Calculated properties

Within r2SCAN with HSE06 band edges, a Cu$_{Y}$ center in bixbyite Y$_2$O$_3$ (Wyckoff 8a site with 6 O neighbours, mean distance 2.28 Å, under the most favourable growth conditions, Δμ_Cu = -0.48 eV and Δμ_Y = -8.04 eV relative to the elemental phases) (remark: not checked against measurements) is found to have a formation energy with Fermi level in mid gap of 1.51 eV.

Ti on Al's site at the 1/2⟨110⟩ edge dislocation in Al (space group Fm-3m) (Burgers vector 1/2⟨110⟩, line along ⟨112⟩, glide plane (111), one defect per 9.8 Å of line) was studied in RPBE on PBEsol geometries (remark: the same calculation in r2SCAN missed its lab check; only the best place tried, as it's hardly bound or is repelled), where its binding energy to the dislocation (positive if they attract) equals -0.02 eV.

Within LAK with a full core hole on r2SCAN geometries, an O atom (of a hydroxyl; neighbours In at 2.11 Å (which has 5 O), Zn at 2.17 Å (4 O), Zn at 2.19 Å (4 O); H at 0.973 Å; 0.97 Å from the defect) at interstitial H (charge +1; as a hydroxyl; nearest metals In at 2.6 Å, Zn at 2.7 Å, Zn at 2.7 Å, Zn at 2.7 Å and Ga at 3.3 Å) in a-InGaZnO$_4$ at a low density of 5.24 g/cm³ (smeared by 1 eV, energy axis anchored to the peak position measured for ZnO) (remark: not checked against measurements; a learned potential made the glass) is found to have a peak cross-section of the O K-edge absorption (1st of 2 peaks) of 1.49 Mb and a peak cross-section of the O K-edge absorption (2nd of 2 peaks) of 0.44 Mb.

The reaction Zr-O + H2O → Zr-OH + H-O of one molecule with one Zr-O bond in amorphous ZrO2 (at one 2.02 Å bond picked as typical, with the attacked Zr bonded to 7 O, and the leaving O to 3 Zr at angles of 107° and 145° to the bond) was studied in r2SCAN+rVV10 (remark: not checked against measurements; a learned potential made the glass; other bonds change too; the search is unsure in glasses with a metal), where its energy of the molecule beside the bond before it reacts (relative to the free gas and the empty glass) equals 0.49 eV.

Within PBE0-D3(BJ)//ωB97X-D3(BJ), gaseous Mn(EtCp)2 (name: bis(ethylcyclopentadienyl)manganese) (remark: not checked against measurements) is found to have an anion vertical detachment energy of 0.57 eV.

Within optB88-vdW//rev-vdW-DF2, HCl* on Ni(111) (remark: the same calculation in rev-vdW-DF2 missed its lab check) is found to have an adsorption energy (negative if bound) of -0.26 eV.

Within ωB97X-D3(BJ), gaseous SeCl(NMe2) (name: chloro(dimethylamido)selenium) is found to have a Se-Cl distance of 2.205 Å, a Se-N distance of 1.779 Å and a Cl-Se-N angle of 103 degrees.

gaseous NiO(OH)⁺ (quintet, cation of: hydroxooxonickel) was studied in PBE0-D3(BJ)//ωB97X-D3(BJ) (remark: the singlet is spin-contaminated, so the true gap may differ much; a ground state's spin is unsure), where its electronic energy of the singlet relative to the quintet equals 0.07 eV.

Within PBE0-D3(BJ)//ωB97X-D3(BJ), an intermediate of the gas-phase ligand exchange Rh(Me-amd)(CO)2 + AlH3 → RhH(CO)2 + AlH2(Me-amd) (singlet, with both the old and the new bonds; Me-amd: N,N'-dimethylacetamidinate) (remark: not checked against measurements) is found to have an enthalpy at 298 K relative to the separated reactants of -212.2 kJ/mol.

An O atom (neighbours Zn at 1.93 Å (which has 4 O), Zn at 2.00 Å (4 O), Zn at 2.02 Å (4 O), In at 2.33 Å (6 O); 3.11 Å from the defect) at an O vacancy (charge +1; the missing O was bonded to 2 In and 2 Zn; nearest metals In at 1.8 Å, Zn at 2.3 Å, Zn at 2.6 Å, In at 2.6 Å and Zn at 3.3 Å) in amorphous In-Zn-O with In:Zn = 2:1 was studied in r²SCAN (remark: a learned potential made the glass; it may ionize in a larger cell; this form is never the stable one in HSE06), where its net s spin on the atom (in its PAW sphere) equals 0.006 electrons and its net p spin on the atom (in its PAW sphere) equals 0.089 electrons.

Within B3LYP-D4/C-PCM, the second transition state in the aqueous cleavage of the Ta-O bond of TaO(OH)2-OTaO(OH)2 (a cluster model of Ta2O5) by HO2⁻ (keeping its O-O bond) (3 further explicit waters, etchant at 1 mol/L, a path on which the metal first binds the new group; at this point: H transfer) is found to have a Ta-O distance (bond to the leaving group) of 2.180 Å and a magnitude of the imaginary frequency of 270 cm-1.

isolated K adatom on an unsupported 1T-ZrS$_2$ monolayer was studied in r2SCAN+rVV10, where its most stable charge with Fermi level in mid gap equals 1 e.

Within r2SCAN+rVV10, the Cu(100) surface carrying 11.8 adsorbed hydrogen atoms per nm², with no termination before adsorption (lateral cell area of 1.01 nm²) (remark: from a provisional projection) is found to have a mean ICOHP of the intact back bonds to Cu before the modification (surface Cu bonded to 2 H of the added atoms) of -0.91 eV and a mean ICOHP of the intact back bonds to Cu after the modification (surface Cu bonded to 2 H of the added atoms) of -0.70 eV.

Within r2SCAN+rVV10//rev-vdW-DF2, the reaction Rh(EtCp)(cod)(g) + 81/4 O2(g) → Rh(s) + 15 CO2(g) + 21/2 H2O(g) (cod: 1,5-cyclooctadiene) (remark: this method missed its lab check, putting depositions too far uphill) is found to have an electronic reaction energy of -82.59 eV, a reaction free energy with each gas at 1 bar (200 °C) of -84.91 eV, a reaction free energy with each gas at 1 bar (300 °C) of -85.48 eV and a reaction free energy with each gas at 1 bar (400 °C) of -86.07 eV.

The N$_{O}$–V$_{O}$ center in β-Ga$_2$O$_3$ (space group C2/m) (charge 0, spin 1/2, on the O site with 3 Ga at a mean 1.91 Å and the O site with 4 Ga at a mean 2.01 Å, about Cs symmetry, nucleus: O with 4 Ga at 1.88 to 2.07 Å, 1.88 Å from the atom with the most spin) was studied in HSE06 (remark: this charge is never the stable one), where its isotropic ¹⁷O hyperfine coupling a equals -39.0 MHz, its axial ¹⁷O hyperfine coupling b (A∥ = a + 2b) equals -7.08 MHz, its quadrupole coupling eQVzz/h of ¹⁷O equals -2.41 MHz, its field-gradient asymmetry η equals 0.06, its net spin on the atom (in its Voronoi cell) equals 0.043 electrons and its net s spin on the atom (in its PAW sphere) equals 0.005 electrons.

Within ωB97M-V//r2SCAN+rVV10, the reaction N-SiCl3* + N2H4 → N-SiCl2(NHNH2)* + HCl (co-reactant's ligand exchange; following N-H* + SiCl4 → N-SiCl3* + HCl; the grafted Si is bonded to one NH of the surface) on β-Si3N4(0001) with 6.0 NH2 and 6.0 NH per nm² (1.50 nm² cell) (remark: r2SCAN+rVV10 missed its lab check on barriers; other bonds change too) is found to have a reverse barrier (from the adsorbed products) of 0.89 eV and an overall barrier (largest rise from any state to a later one, desorption included) of 1.07 eV.

Within r2SCAN ΔSCF on r2SCAN+rVV10 geometries, an N atom (bonded to 2 C and W, and to Al of the surface; one of 2 alike) of intact adsorbed W(NtBu)2(NMe2)2 on clean α-Al$_2$O$_3$(0001) surface (0.73 nm⁻² coverage) (remark: not checked against measurements) is found to have a core-level N 1s binding-energy shift (relative to N bonded to 2 C and W in gaseous W(NtBu)2(NMe2)2) of 0.73 eV, an initial-state part of the N 1s shift (relative to N bonded to 2 C and W in gaseous W(NtBu)2(NMe2)2) of 1.39 eV and a final-state (screening) part of the N 1s shift (relative to N bonded to 2 C and W in gaseous W(NtBu)2(NMe2)2) of -0.66 eV.

Within r2SCAN+rVV10, layered hexagonal phase of Al$_{0.67}$Sc$_{0.33}$N with a boron cation fraction of 16.7%, constrained to stay flat (pinned to the wurtzite polymorph's (0001) surface mesh, biaxial in-plane strain of +2%, cation disorder from a single Al$_{24}$Sc$_{16}$B$_8$N$_{48}$ SQS) (remark: not checked against measurements) is found to have a lattice constant a of 3.282 Å and a lattice constant c of 4.627 Å.

the dissociation of adsorbed CH$_3$NC(CH$_3$)NCH into adsorbed CH$_3$NC(CH$_3$)NC and H on Ir(111) was studied in optB88-vdW//rev-vdW-DF2 (remark: the same calculation in rev-vdW-DF2 missed its lab check), where its activation barrier from the adsorbed reactant equals 0.86 eV.

The reaction O-H* + Si2Cl6 → O-Si(SiCl3)Cl2* + HCl on methylated a-SiO$_2$ (SiOCH model) with 2.8 Si-CH$_3$ and 1.4 OH per nm² (lateral cell area: 1.45 nm²) was studied in r2SCAN+rVV10 (remark: one patch of a glass that a learned potential made; the slab may have a lower form), where its H-Cl distance at the transition state (a bond that the reaction forms) equals 1.80 Å, its Si-O distance at the transition state (a bond that the reaction forms) equals 1.78 Å, its O-H distance at the transition state (a bond that the reaction breaks) equals 1.04 Å, its Si-Cl distance at the transition state (a bond that the reaction breaks) equals 2.50 Å, its lower bound on the transition state's imaginary frequency equals 109 cm-1 and its zero-point correction to the transition-state energy (relative to the separated reactants) equals -0.02 eV.

An O atom (bonded to 2 In, 1 Ga and 1 Zn at 1.87 to 2.48 Å) in amorphous InGaZnO_x (In/Ga/Zn molar ratio 1/2/1) (undefected host, quenched structure no. 1) was studied in HSE06 on r2SCAN geometries (remark: such values missed their lab check; a learned potential made the glass), where its quadrupole coupling C_Q of ¹⁷O equals 3.55 MHz.

Within rev-vdW-DF2, CHNH* dissociation into CH* and NH* on the Al/Ir-terminated IrAl(110) surface (remark: not checked against measurements) is found to have a reaction energy (each species adsorbed separately) of 0.29 eV.

the gas-phase reaction GeMe3(StBu) → GeMe3(SH) + Me2C=CH2 was studied in PBE0-D3(BJ) (remark: not checked against measurements), where its activation enthalpy at 298 K (one step) equals 223.4 kJ/mol and its activation entropy at 298 K and 1 bar (one step) equals 22 J/(mol K).

the vapor-phase conversion of Ir(acac)(CO)$_2$ into Ir(SiH$_3$)$_2$(acac)(CO)$_2$ by oxidative addition of Si$_2$H$_6$ (acac: acetylacetonate) was studied in transition-state theory with Eckart tunneling on PW6B95-D3(BJ)//ωB97X-D3(BJ) (remark: the same calculation in ωB97M-V missed its lab check on rates; may be far slower at low pressure), where its log10 of the rate constant in cm³ molecule⁻¹ s⁻¹ (100 °C, high-pressure limit) equals -25.4, its log10 of the rate constant in cm³ molecule⁻¹ s⁻¹ (200 °C, high-pressure limit) equals -23.2, its log10 of the rate constant in cm³ molecule⁻¹ s⁻¹ (300 °C, high-pressure limit) equals -21.7 and its log10 of the rate constant in cm³ molecule⁻¹ s⁻¹ (400 °C, high-pressure limit) equals -20.6.